Calculated properties

Compound  Space group  Functional  Result
Rb3Ce2US6  C2/m  r2SCAN+rVV10  size of the spin moment per cerium atom with spin-orbit interaction included 1.01 μB; size of the spin moment per uranium atom with spin-orbit interaction included 2.41 μB
CsRb2UF6  R3  r2SCAN+U  size of the spin moment per uranium atom with spin-orbit interaction included 2.36 μB; total spin magnetic moment with spin-orbit coupling 2.90 μB per formula unit
Li4AgNp3Se8  R-3m  r2SCAN  size of the spin moment per neptunium atom with spin-orbit interaction included 3.19 μB; total spin magnetic moment with spin-orbit coupling 9.63 μB per formula unit
FeIr  R-3m  r2SCAN  size of the spin moment per iron atom with spin-orbit interaction included 3.05 μB
Cr2FeIr  Pmmm  r2SCAN  size of the spin moment per chromium atom with spin-orbit interaction included 2.80 μB; size of the spin moment per iron atom with spin-orbit interaction included 3.00 μB; size of the spin moment per iridium atom with spin-orbit interaction included 0.23 μB; total spin magnetic moment with spin-orbit coupling 3.14 μB per formula unit
NaAgPuBr6  P-31c  r2SCAN+U  size of the spin moment per plutonium atom with spin-orbit interaction included 3.87 μB; total spin magnetic moment with spin-orbit coupling 3.87 μB per formula unit
MoPt  P4/mmm  r2SCAN  size of the spin moment per molybdenum atom with spin-orbit interaction included 0.53 μB
KGdTe2  R-3m  r2SCAN+rVV10  size of the spin moment per gadolinium atom with spin-orbit interaction included 7.00 μB